Within the study of adsorption in BEEF-vdW (on RPBE's structures), a Mg₅Cd₂In₅(3 1 3̄) slab (space group C2/m) is found to have a Bayesian error estimate σ for the adsorption energy of chlorine (BEEF-vdW) of 0.24 eV. Within the study of adsorption in BEEF-vdW (on RPBE's structures), a Ti₂CN(0 0 1) slab (space group P4/mmm) is found to have a Bayesian error estimate σ for the adsorption energy of chlorine (BEEF-vdW) of 0.20 eV.